According to r2SCAN meta-GGA, hexagonal Lu2CoAl3 (P63/mmc, No. 194) has a theoretical density of 7.65 g/cm3, a formation energy ΔEcp relative to the most competing phases of -23 meV atom⁻¹, an E_coh of 4.53 eV per atom and a density of states at the Fermi level of 0.42 per eV per atom. According to r2SCAN+U, orthorhombic FePdSn2O6 (Cmmm, No. 65) has a theoretical density of 6.79 g/cm3 and a formation energy ΔEcp relative to the most competing phases of 125 meV atom⁻¹. According to r2SCAN meta-GGA, orthorhombic LiMg2AlF8 (Cmm2, No. 35) has a theoretical density of 3.16 g/cm3, a formation energy ΔEcp relative to the most competing phases of 20 meV atom⁻¹ and an E_coh of 5.03 eV per atom. At the DFT (PBE) level, HfPt6Sn (Fm-3m) shows a theoretical density of 18.36 g/cm3, a formation energy ΔEcp relative to the most competing phases of 29 meV atom⁻¹, an E_coh of 6.04 eV per atom and a density of states at the Fermi level of 0.21 per eV per atom. At the r2SCAN+rVV10 level, cubic RbFe2F6 (Fd-3m, No. 227) shows a theoretical density of 3.75 g/cm3, an E_coh of 4.49 eV per atom and a density of states at the Fermi level of 0.86 per eV per atom. According to r2SCAN meta-GGA, Tl4MoO5 (P31c) has a theoretical density of 6.39 g/cm3 and an E_coh of 4.13 eV per atom. According to r2SCAN meta-GGA, tetragonal Ba2TiO4 (I4/mmm, No. 139) has a theoretical density of 5.99 g/cm3, a formation energy ΔEcp relative to the most competing phases of 17 meV atom⁻¹ and an E_coh of 6.13 eV per atom. Measurements on Ba2TiO4 (P21/c) find a density of 5.3 g/cm³ (pycnometric). At the r2SCAN+rVV10 level, orthorhombic KCuHfS3 (Cmcm, No. 63) shows a theoretical density of 5.01 g/cm3, a formation energy ΔEcp relative to the most competing phases of -91 meV atom⁻¹ and an E_coh of 4.98 eV per atom. According to r2SCAN meta-GGA, half-Heusler LiCdAs (F-43m, No. 216) has a theoretical density of 5.22 g/cm3, a formation energy ΔEcp relative to the most competing phases of -73 meV atom⁻¹ and an E_coh of 2.43 eV per atom. At the r2SCAN+rVV10 level, half-Heusler LuPdBi (F-43m, No. 216) shows a theoretical density of 11.47 g/cm3, a formation energy ΔEcp relative to the most competing phases of -140 meV atom⁻¹, an E_coh of 4.82 eV per atom and a density of states at the Fermi level of 0.01 per eV per atom. According to r2SCAN meta-GGA, orthorhombic Ac2CuNiO5 (Cmmm, No. 65) has a theoretical density of 8.94 g/cm3, a formation energy ΔEcp relative to the most competing phases of 17 meV atom⁻¹ and an E_coh of 5.77 eV per atom. At the r2SCAN+rVV10 level, trigonal LaMgSnBr (P-3m1, No. 164) shows a theoretical density of 4.72 g/cm3, a formation energy ΔEcp relative to the most competing phases of 44 meV atom⁻¹ and an E_coh of 3.91 eV per atom. At the r2SCAN+rVV10 level, CaMoO3(SeO3) (P21) shows a theoretical density of 4.14 g/cm3, a formation energy ΔEcp relative to the most competing phases of 84 meV atom⁻¹ and an E_coh of 5.17 eV per atom. At the r2SCAN+rVV10 level, tetragonal TlF3 (I-4, No. 82) shows a theoretical density of 9.09 g/cm3, a formation energy ΔEcp relative to the most competing phases of 78 meV atom⁻¹ and an E_coh of 3.24 eV per atom. Experimentally, TlF3 (orthorhombic, Pnma) has a density of 8.65 g/cm³. At the r2SCAN+rVV10 level, triclinic In2AlI7 (P1, No. 1) shows a theoretical density of 4.38 g/cm3, a formation energy ΔEcp relative to the most competing phases of 51 meV atom⁻¹ and an E_coh of 2.53 eV per atom. According to r2SCAN meta-GGA, tetragonal PrMg2PdSi (I4/mmm, No. 139) has a theoretical density of 5.22 g/cm3 and a density of states at the Fermi level of 0.302 per eV per atom. At the r2SCAN+D4 level, tetragonal AuI (P42/ncm, No. 138) shows a theoretical density of 8.19 g/cm3 and a formation energy ΔEcp relative to the most competing phases of -10 meV atom⁻¹. As measured, it has a density of 8.25 g/cm³ (tetragonal). According to r2SCAN meta-GGA, monoclinic Ba2CoO4 (C2/m, No. 12) has a theoretical density of 5.52 g/cm3 and an E_coh of 5.14 eV per atom. According to r2SCAN+rVV10, cubic MoSCl (F-43m, No. 216) has a theoretical density of 4.76 g/cm3, a formation energy ΔEcp relative to the most competing phases of -40 meV atom⁻¹ and an E_coh of 4.60 eV per atom. According to DFT (PBE), hexagonal CaNi2Al3 (P6/mmm, No. 191) has a theoretical density of 4.01 g/cm3, a formation energy ΔEcp relative to the most competing phases of 66 meV atom⁻¹, an E_coh of 4.09 eV per atom and a density of states at the Fermi level of 0.69 per eV per atom. At the r2SCAN meta-GGA level, cubic perovskite KNiF3 shows a theoretical density of 3.99 g/cm3, a formation energy ΔEcp relative to the most competing phases of -32 meV atom⁻¹ and an E_coh of 4.27 eV per atom. Measurements on KNiF3 (Pm-3m) find a density of 3.99 g/cm³ (perovskite). According to r2SCAN meta-GGA, trigonal NaCuNb2S4 (P3m1, No. 156) has a theoretical density of 4.86 g/cm3, a formation energy ΔEcp relative to the most competing phases of 36 meV atom⁻¹ and an E_coh of 4.90 eV per atom. At the r2SCAN meta-GGA level, orthorhombic CsCoO2 (Cmcm, No. 63) shows a theoretical density of 4.20 g/cm3, a formation energy ΔEcp relative to the most competing phases of 21 meV atom⁻¹ and an E_coh of 4.21 eV per atom. According to r2SCAN+rVV10, orthorhombic AgInOCl2 (Pmmn, No. 59) has a theoretical density of 5.13 g/cm3, a formation energy ΔEcp relative to the most competing phases of 17 meV atom⁻¹ and an E_coh of 3.54 eV per atom.